First-principles data

crystal, symmetry, case, method, result
Hf2PS2, P63/mmc, -, r2SCAN+rVV10, calculated density 7.21 g/cm3; energy of cohesion 6.22 eV atom⁻¹; electronic density of states at the Fermi level N(EF) 0.356 per eV per atom
Ba₆Pt₁₁Si₃, P3m1, ISPIN = 1, r²SCAN, calculated density 11.03 g/cm3; energy of cohesion 5.36 eV atom⁻¹; electronic density of states at the Fermi level N(EF) 0.45 per eV per atom
Gd2NCl3, Ibam, -, GGA-PBE, calculated density 5.32 g/cm3; energy above the convex hull of competing phases 21 meV/atom; energy of cohesion 4.96 eV atom⁻¹
Pt7Sb, Fm-3m, -, r²SCAN, calculated density 19.40 g/cm3; energy of cohesion 5.39 eV atom⁻¹; electronic density of states at the Fermi level N(EF) 1.17 per eV per atom
Tl₂NiMnCl₆, P4/mmm, -, r2SCAN+U, calculated density 5.09 g/cm3; energy above the convex hull of competing phases 26 meV/atom
KMo₂Cl₅F₂, C2, -, r²SCAN, calculated density 3.31 g/cm3; energy above the convex hull of competing phases 44 meV/atom; energy of cohesion 3.80 eV atom⁻¹
MnMo₂O₇, P6̄m2, -, r²SCAN, calculated density 2.77 g/cm3; energy of cohesion 5.48 eV atom⁻¹
Ni₄Zn, I4/m, -, r²SCAN, calculated density 9.13 g/cm3; energy above the convex hull of competing phases 19 meV/atom; energy of cohesion 4.10 eV atom⁻¹; electronic density of states at the Fermi level N(EF) 0.80 per eV per atom
CuNbS₃, P2₁/m, -, r2SCAN+rVV10, calculated density 4.32 g/cm3; energy above the convex hull of competing phases 53 meV/atom; energy of cohesion 4.87 eV atom⁻¹
CsSn, P4₂/nmc, -, r²SCAN, calculated density 4.23 g/cm3; energy above the convex hull of competing phases 13 meV/atom; energy of cohesion 2.38 eV atom⁻¹
RbNiO₂, Ima2, -, r2SCAN+U, calculated density 4.51 g/cm3; energy above the convex hull of competing phases 58 meV/atom
KPrGeSe₄, P2₁, -, r²SCAN, calculated density 4.46 g/cm3; energy above the convex hull of competing phases -29 meV/atom
MnCo, Pm3̄m, -, GGA-PBE, calculated density 8.14 g/cm3; energy above the convex hull of competing phases 11 meV/atom; energy of cohesion 4.47 eV atom⁻¹; electronic density of states at the Fermi level N(EF) 0.82 per eV per atom
LaY₂In₃, P3̄m1, -, GGA-PBE, calculated density 6.48 g/cm3; energy of cohesion 3.76 eV atom⁻¹; electronic density of states at the Fermi level N(EF) 0.57 per eV per atom
Cs₃HgCd₂P₃, Pmmn, -, r2SCAN+rVV10, calculated density 5.81 g/cm3; energy above the convex hull of competing phases 56 meV/atom; energy of cohesion 2.24 eV atom⁻¹
Mg₂Hf₅S₈, P2/m, -, r²SCAN, calculated density 7.27 g/cm3; energy of cohesion 5.55 eV atom⁻¹; electronic density of states at the Fermi level N(EF) 0.216 per eV per atom